Simulation summary

When holes in RbC4N5 (P21/c) is calculated with r2SCAN + SOC (remark: The holes are so heavy that they may hop rather than move in bands, which the calculation assumes), the 600 K Seebeck coefficient when doped to 1e+18 carriers per cubic centimeter is 782 μV K⁻¹, the 600 K Seebeck coefficient when doped to 1e+19 carriers per cubic centimeter is 583 μV K⁻¹, the 600 K Seebeck coefficient when doped to 1e+20 carriers per cubic centimeter is 384 μV K⁻¹ and the 600 K Seebeck coefficient when doped to 1e+21 carriers per cubic centimeter is 183 μV K⁻¹.
We ran r2SCAN + SOC on CB electrons in antifluorite potassium hexachloroplatinate and found that its 600 K Seebeck coefficient when doped to 1e+18 carriers per cubic centimeter is -626 μV K⁻¹, its 600 K Seebeck coefficient when doped to 1e+19 carriers per cubic centimeter is -428 μV K⁻¹, its 600 K Seebeck coefficient when doped to 1e+20 carriers per cubic centimeter is -236 μV K⁻¹ and its 600 K Seebeck coefficient when doped to 1e+21 carriers per cubic centimeter is -80 μV K⁻¹.
We ran HSE06 + SOC on CB electrons in Ge1 Mg2 N4 Sn1 (Pmn2_1, orthorhombic) and found that its 600 K Seebeck coefficient when doped to 1e+18 carriers per cubic centimeter is -388 μV K⁻¹, its 600 K Seebeck coefficient when doped to 1e+19 carriers per cubic centimeter is -200 μV K⁻¹ and its 600 K Seebeck coefficient when doped to 1e+20 carriers per cubic centimeter is -64 μV K⁻¹.
When mobile holes (h⁺) in Mg2 O8 Pt3 (C2/m, monoclinic) is calculated with HSE06 + SOC, the 600 K Seebeck coefficient when doped to 1e+18 carriers per cubic centimeter is 736 μV K⁻¹, the 600 K Seebeck coefficient when doped to 1e+19 carriers per cubic centimeter is 538 μV K⁻¹, the 600 K Seebeck coefficient when doped to 1e+20 carriers per cubic centimeter is 341 μV K⁻¹ and the 600 K Seebeck coefficient when doped to 1e+21 carriers per cubic centimeter is 156 μV K⁻¹.
When CB electrons in Au1 Cs1 Te1 (Pmma, orthorhombic) is calculated with r2SCAN + SOC, the 600 K Seebeck coefficient when doped to 1e+18 carriers per cubic centimeter is -476 μV K⁻¹, the 600 K Seebeck coefficient when doped to 1e+19 carriers per cubic centimeter is -281 μV K⁻¹ and the 600 K Seebeck coefficient when doped to 1e+20 carriers per cubic centimeter is -109 μV K⁻¹.
When CB electrons in Ca4LuO(BO3)3 (lutetium calcium oxyborate) (Cm, monoclinic) is calculated with r2SCAN + SOC, the 600 K Seebeck coefficient when doped to 1e+18 carriers per cubic centimeter is -528 μV K⁻¹, the 600 K Seebeck coefficient when doped to 1e+19 carriers per cubic centimeter is -332 μV K⁻¹, the 600 K Seebeck coefficient when doped to 1e+20 carriers per cubic centimeter is -154 μV K⁻¹ and the 600 K Seebeck coefficient when doped to 1e+21 carriers per cubic centimeter is -47 μV K⁻¹.
When mobile holes (h⁺) in Fe1 P4 Si4 (P1, triclinic) is calculated with r2SCAN + SOC (remark: The undoped crystal's own electrons and holes change the coefficient by 10 μV/K or more up to 10¹⁸ per cm³ at 900 K, and the second set's often at heavier doping and lower temperature too. Those values hang on the gap, and on giving electrons and holes the same relaxation time. r2SCAN usually makes a gap too narrow. HSE06 gives these bands a gap of 1.76 eV), the 600 K Seebeck coefficient when doped to 1e+18 carriers per cubic centimeter is 794 μV K⁻¹, the 600 K Seebeck coefficient when doped to 1e+19 carriers per cubic centimeter is 595 μV K⁻¹, the 600 K Seebeck coefficient when doped to 1e+20 carriers per cubic centimeter is 398 μV K⁻¹ and the 600 K Seebeck coefficient when doped to 1e+21 carriers per cubic centimeter is 210 μV K⁻¹.
We ran HSE06 + SOC on mobile holes (h⁺) in CdI2-type hafnium disulfide and found that its 600 K Seebeck coefficient when doped to 1e+18 carriers per cubic centimeter is 652 μV K⁻¹, its 600 K Seebeck coefficient when doped to 1e+19 carriers per cubic centimeter is 453 μV K⁻¹, its 600 K Seebeck coefficient when doped to 1e+20 carriers per cubic centimeter is 258 μV K⁻¹ and its 600 K Seebeck coefficient when doped to 1e+21 carriers per cubic centimeter is 93 μV K⁻¹.